Simulation summary

Ni₂CuGa in P4/mmm was studied in HSE12s (remark: without LO-TO splitting), where its maximum zone-center phonon frequency (no LO-TO splitting) equals 269 cm-1.
Al3PAsSb in P3m1 was studied in PET-OMat-S (machine-learned potential) (remark: without LO-TO splitting), where its maximum zone-center phonon frequency (no LO-TO splitting) equals 409 cm-1.
Within HSE, Ba2PdO4 in Cmmm is found to have a theoretical min. direct gap of 1.869 eV.
GaAl₆P₄As₃ in R3m was studied in GGA-PBEsol, where its hole conductivity effective mass (directional harmonic mean) equals 0.327 mₑ, its VRH shear modulus G equals 43.66 GPa, its VRH-averaged elastic modulus E equals 110.8 GPa, its second-order elastic constant C11 equals 146.5 GPa and its second-order elastic constant C12 equals 50.81 GPa.
Within r²SCAN, TiWMo₂Si₈ in Pmmm is found to have a cell volume per atom of 13.5 Å3/atom.
BaHgF₄ in P4/mmm was studied in GGA-PBEsol, where its lowest optical-branch frequency at the BZ center (negative for an imaginary mode) equals -46.29 cm-1, its relative permittivity εr (electronic contribution, averaged over directions) equals 3.012, its strong-absorption onset (α = 10 μm⁻¹) equals 3.799 eV, its R(589 nm) equals 8.481 %, its optical constant n at 589 nm equals 1.822 and its extinction coefficient k at 589 nm equals 0.000.
Within GW (G0W0 from r2SCAN), MgCdHgZnS4 in Pm is found to have a theoretical VBM–CBM gap of 2.48 eV.
Within Stillinger-Weber (force field), Cd₂Hg₃Zn₃Te₈ in P3m1 is found to have a cell volume per atom of 31.6 Å3/atom.